Within HSE06 ΔSCF on r²SCAN geometries, substitutional P on the N site complexed with a H interstitial in GaN (charge -1, atom: P with 4 Ga at 2.20 to 2.25 Å, part of the defect) (remark: such values missed their lab check, which had only other elements) is found to have a ΔE_B(P 2p) relative to P_Ga (q = +2) of -6.74 eV.